DFT results

rhombohedral Tl$_{2}$SrO$_{2}$ (thallium strontium oxide) (R$\bar{3}$m)
functional: DFT-HSE06
computed band gap: 2.43 eV

Cd2Hf4HgN2Tl (C2/m)
functional: DFT (LDA)
bulk modulus: 136 GPa

monoclinic Gd$_{12}$Ga$_{4}$O$_{23}$ (gadolinium gallium oxide) (Pm), neutral V$_{\mathrm{Ga}}$ defect, Ga-rich limit
functional: DFT-r2SCAN
formation energy: 2.23 eV

Zr4Co7Ga (Amm2)
functional: DFT-r2SCAN
volume: 14.3 Å³/atom

sanbornite (BaSi$_{2}$O$_{5}$), (100) facet
functional: DFT-r2SCAN
ionization potential: 5.02 eV

monoclinic Ca$_{2}$Ge$_{3}$O$_{8}$ (C2/m), (31$\bar{1}$) facet
functional: DFT-r2SCAN
surface energy: 0.82 J/m2

cubic Na$_{3}$Al$_{3}$Sb$_{4}$ (sodium aluminum antimonide) (I$\bar{4}$3d)
functional: DFT-r2SCAN
density: 4.15 g/cm³
cohesive energy: 2.68 eV/atom

Sc3Rh2Au2 (I4/mmm)
functional: DFT-r2SCAN
volume: 17.4 Å³/atom

Li19Ga8C48 (P-3m1)
functional: r2SCAN+rVV10
volume: 10.2 Å³/atom

V2Si4O13 (C2)
functional: r2SCAN+U
density: 2.64 g/cm³
energy above competing phases: 122 meV/atom

tetragonal EuGa$_{14}$SiAs$_{16}$ (I$\bar{4}$2m), (112) facet
functional: DFT-r2SCAN
surface energy: 0.74 J/m2

tetragonal Sr$_{8}$Hf$_{2}$TiGe$_{5}$O$_{24}$ (I4$_{1}$/amd)
functional: DFT-r2SCAN
shear modulus: 124 GPa
Young's modulus: 306 GPa

rhombohedral Hf$_{3}$Au$_{2}$C$_{2}$ (hafnium gold carbide) (R$\bar{3}$m)
functional: r2SCAN, at 300 K with vibrations
volume at 300 K with vibrations by r2SCAN: 15.82 Å³ per atom

tetragonal Cu$_{4}$HfTe$_{4}$ (copper hafnium telluride) (I$\bar{4}$2m)
functional: r2SCAN+rVV10
bulk modulus: 60 GPa

V3WRe4OsAl (I4/mmm), (116) surface
functional: DFT-r2SCAN
work function: 4.41 eV

NiTi2Mo7S18 (Cm)
functional: DFT-r2SCAN
volume: 18.5 Å³/atom